PET-OMAD-S (machine-learned potential) predicts that SiC (P3m1) has a minimum optical phonon frequency ω_min at the Γ point (imaginary modes negative) of 160.6 cm-1.

r²SCAN gives Ta₄Cr (R3̄m) (in the V₄Cr lattice) a N(E) within ~0.2 eV of EF of 0.752 states/eV per atom.

HSE gives Y₂AgSn (Fm3̄m) a cell volume per atom of 25.1 Å3/atom.

r²SCAN predicts that In₂GaAl₂P₃Sb₂ (Cm) (remark: doubtful) has an effective mass of electrons of 0.12 m_e.

vdW-DF-cx predicts that L12 FePd₃ has a cell volume per atom of 14.1 Å3/atom.

DFT-LDA predicts that CaCd₂ZnS₄ (R3m) has a cell volume per atom of 24.0 Å3/atom.

SG4 gives TiGeO₄ (I4̄m2) a static dielectric constant ε0 of 17.1.

B1WC predicts that Ge₂Si (I4̄m2) has a computed E_gap of 1.13 eV.

DFT-LDA gives Ti₂Co₃ (I4/mmm) (in the Fe₂Co₃ lattice) a net magnetization of 0.12 μB per atom.

GGA-PBEsol gives RbAsS₂ (Cc) (+2% (010) biaxial strain) a cell volume per atom of 32.3 Å3/atom.

r²SCAN predicts that LaYIrPd (F4̄3m) has a N(E) within ~0.2 eV of EF of 0.547 states/eV per atom, a mean magnitude of the group velocity on the Fermi surface of 5.907 10⁵ m/s, a free-carrier plasma energy averaged over all directions of 5.058 eV and a ρ0λ averaged over transport directions of 12.31 10⁻¹⁶ Ω m².

r²SCAN gives CaCuRuGe₂ (I4̄m2) a N(E) within ~0.2 eV of EF of 0.548 states/eV per atom.

GGA-PBEsol gives ordered Sr₀.₇₅Ca₀.₂₅S (P4/mmm) a bulk modulus K of 55 GPa.

GGA-PBEsol gives CaYAgSSe₂ (Cmcm) a minimum optical phonon frequency ω_min at the Γ point (imaginary modes negative) of 50.75 cm-1, an orientationally averaged electronic relative permittivity εr,∞ of 8.165, an isotropic average of the lattice thermal conductivity tensor at 300 K of 1.249 W/(m K), a direction-averaged lattice contribution to the thermal conductivity at 300 K with every element isotopically pure of 1.254 W/(m K) and a static refractive index n(0) averaged over directions of 2.857.

GGA-PBEsol predicts that Pb2Si3C4Ge (I-4m2) has a ΔHf of 0.71 eV/atom.

SCAN+rVV10 gives Pb4SnS3Se2 (Imm2) (-3% biaxial strain in the (100) plane) (remark: doubtful: the gap is so narrow that the bands may be crossed or inverted) a computed minimum direct energy gap of 0.160 eV.

DFT-LDA gives ordered GaP₀.₈As₀.₂ (Imm2) (remark: doubtful) an effective mass of electrons of 0.34 m_e.

r²SCAN predicts that Y₄S₄TeSe (C2/m) has a cell volume per atom of 29.0 Å3/atom.

HSE gives InGaB2As4 (Amm2) (on the lattice of InGaB2P4) (remark: without LO-TO splitting) a top zone-centre optical mode of 687 cm-1.

GGA-PBEsol predicts that K₄TlF₅ (I4) (in the Rb₄TlF₅ lattice) has a computed minimum direct energy gap of 4.492 eV.

PET-OMat-S (machine-learned potential) predicts that Ba₂HfS₂Te₂ (I4/mmm) has a bulk modulus K of 43 GPa.

WC gives L12 CoPd₃ (remark: doubtful) a mean magnitude of the group velocity on the Fermi surface of 2.197 10⁵ m/s.

r2SCAN+rVV10 gives Pb₂TeBr₂ (R3̄m) a cell volume per atom of 34.8 Å3/atom.

PET-OMat-S+D3(BJ) (machine-learned potential) gives CdI2-type SiS₂ (P3̄m1) (+1% [112̄0] uniaxial strain) a minimum optical phonon frequency ω_min at the Γ point (imaginary modes negative) of 227.6 cm-1.

GGA-PBEsol gives ZrTaV₂Ge₂ (P4mm) an in-plane ρ0 × λ (⊥ c) of 13.89 10⁻¹⁶ Ω m², a ρλ along the c-axis of 23.29 10⁻¹⁶ Ω m² and an isotropic Poisson ratio (VRH) of 0.339.

PBE0 predicts that NaO (P6₃/mmc) has a computed minimum direct energy gap of 4.625 eV.

HSE gives Ti2TaNb3 (Cmmm) (on the lattice of Ti2TaMo3) (remark: without LO-TO splitting) a top zone-centre optical mode of 246 cm-1.

WC predicts that CaLaAu₂ (Fm3̄m) has a N(E) within ~0.2 eV of EF of 0.689 states/eV per atom and a mean magnitude of the group velocity on the Fermi surface of 5.489 10⁵ m/s.

r²SCAN gives Ti₂ZnGe (P4/mmm) a ΔHf of -0.44 eV/atom.

r²SCAN predicts that Ta5Cr (P4/mmm) has an a of 3.208 angstrom, a cell length c of 9.880 angstrom, a ρ_calc of 15.62 g/cm^3 and a mean nearest-neighbour distance of 2.771 angstrom.

HSE predicts that Sc₂RhZn (Fm3̄m) has a computed E_gap of 0.00 eV.

SevenNet-0 (machine-learned potential) predicts that Pt₄NbV₃ (I4/mmm) has an arithmetic mean of the Voigt and Reuss shear moduli of 43.91 GPa, an isotropic Young's modulus in the Voigt–Reuss–Hill (VRH) scheme of 124.4 GPa, a single-crystal elastic constant C11 of 257.3 GPa, a single-crystal elastic constant C12 of 241.4 GPa, a single-crystal elastic constant C13 of 228.8 GPa and a single-crystal elastic constant C33 of 366.6 GPa.